Simulation summary

Te on the P site in ordered In0.5Al0.5P (space group P-4m2) was studied in HSE06 + a hydrogenic model with r2SCAN's band mass (remark: this method missed its lab check), where its transition level above valence band (+1/0) equals 2.22 eV and its transition level below conduction band (+1/0) equals 0.05 eV.
Within HSE, Mg on Al's site next to a vacancy of O in rhombohedral LaAlO3 (space group R-3c) (in its lowest form at each charge) (remark: not checked against measurements) is found to have a transition level above valence band (+1/0) of 3.65 eV.
Within HISS, Pb on the Zn site in zincite (ZnO) (spin-polarized, total moment 1 μB at charge state +1 and 0 μB at charge state 0) (remark: this method missed its lab check) is found to have a transition level above valence band (+1/0) of 1.96 eV and a transition level below conduction band (+1/0) of 1.50 eV.
Within r²SCAN, a Na substitutional in diamond (C) (spin-polarized, total moment 3 μB at charge state 0 and 2 μB at charge state -1) (remark: the spin is unsure; this method missed its lab check) is found to have a transition level above valence band (0/-1) of 2.79 eV and a transition level below conduction band (0/-1) of 1.57 eV.
Within r²SCAN, a defect pair of a C substitutional and a vacancy in α-Ge (energetically preferred configuration in each charge state) (remark: the spin is unsure) is found to have a transition level above valence band (-1/-2) of 0.30 eV, a pressure coefficient of the transition level's height above the valence band (-1/-2) of -2 meV/GPa and a pressure coefficient of the transition level's depth below the conduction band (-1/-2) of 49 meV/GPa.
A defect pair of a Bi substitutional and a Sb substitutional in diamond cubic Si (space group Fd-3m) (spin-polarized, total moment 0 μB at charge state +2 and 1 μB at charge state +1) was studied in HISS (remark: the pair isn't bound at some charges; this method missed its lab check), where its transition level above valence band (+2/+1) equals 1.06 eV and its transition level below conduction band (+2/+1) equals 0.36 eV.
Within DD-RSH-CAM, interstitial Pd in ordered Mg0.125Zn0.875Se (space group F-43m) (ordered alloy) (remark: a lower state may be missing; less sure for a partly filled d or f shell; this method missed its lab check) is found to have a transition level above valence band (+1/0) of 1.35 eV and a transition level below conduction band (+1/0) of 1.85 eV.
Within DD-RSH-CAM, Cr on the C site in Si2CN4 (space group Aea2) (remark: less sure for a partly filled d or f shell; this method missed its lab check) is found to have a transition level above valence band (-1/-2) of 5.97 eV and a transition level below conduction band (-1/-2) of 1.48 eV.
Within r2SCAN+rVV10 with HSE06 band edges, Ta on Zn's site in MgZnSe2 (space group P-4m2) (an ordered alloy) (remark: spin-orbit coupling matters here, and is left out; less sure for a partly filled d or f shell; the host's gap may be too narrow) is found to have a transition level above valence band (+2/+1) of 1.24 eV and a transition level below conduction band (+2/+1) of 1.70 eV.
Within HSE, Pd on the Dy site in bixbyite Dy2O3 (Wyckoff 8a site, 6-fold coordinated by O, mean neighbour distance 2.28 Å) (remark: less sure for a partly filled d or f shell; the host's gap may be too narrow) is found to have a transition level above valence band (-2/-3) of 4.30 eV and a transition level below conduction band (-2/-3) of 1.16 eV.
Sn on the Nb site in ζ-Nb2O5 was studied in HSE (remark: the host's gap is unsure; not checked against measurements), where its transition level above valence band (+1/-1) equals 1.13 eV and its transition level below conduction band (+1/-1) equals 2.95 eV.
Interstitial Pd in ordered Hf0.5Zr0.5O2 (space group P21) (ordered alloy) was studied in G0W0 from r2SCAN + r2SCAN relaxation energies (remark: a lower state may be missing; less sure for a partly filled d or f shell; a charge may not be stable; the host's gap may be too narrow; not converged with the cell's size; not checked against measurements), where its transition level above valence band (+3/+2) equals 1.11 eV, its transition level above valence band (-2/-3) equals 5.22 eV and its transition level above valence band (-3/-4) equals 5.30 eV.